ωB97M-V//r2SCAN+rVV10 run on hydroxylated bixbyite In₂O₃(111) with 3.4 bridging OH/nm², reaction O-H* + O-InMe(dmp)* → (O)2In(dmp)* + CH4 (later ligand exchange; following O-H* + InMe2(dmp) → O-InMe(dmp)* + CH4; the grafted In is bonded to one O and one OH of the surface; dmp = 3-dimethylaminopropyl), 1.78 nm² simulation cell (remark: not checked against measurements) finished: reaction energy to separated products at the most favorable site found = 0.67 eV
RPBE//rev-vdW-DF2 run on the reaction Si3H8* → SiH3SiHSiH3* + H* on Si-terminated tetragonal WSi2(112) precovered with 12.9 O per nm², 1.24 nm² cell (remark: not checked against measurements; the surface itself rearranges; it may split as it lands; may include a further rebuilding of the surface) finished: reaction energy at infinite separation of the adsorbed species = -0.25 eV
r2SCAN+rVV10//rev-vdW-DF2 run on the reaction AlCl2* + NiCl2* → AlCl3* + NiCl* on Al-terminated Ni2Al3(10-11) (remark: this method puts whole depositions too far uphill) finished: reaction energy at infinite separation of the adsorbed species = -0.36 eV
ωB97M-V//r2SCAN+rVV10 run on In₀.₅Ga₀.₅As (110) surface, no adsorbates, etch step (*As)2(*Br)2InBr → the surface without it + InBr3(g) (InBr3 leaving; once the site has reacted with 3 Br2), in-plane supercell area: 1.46 nm2 (remark: not checked against measurements; the alloy is an ordered stand-in) finished: ΔE to the separated products = 1.46 eV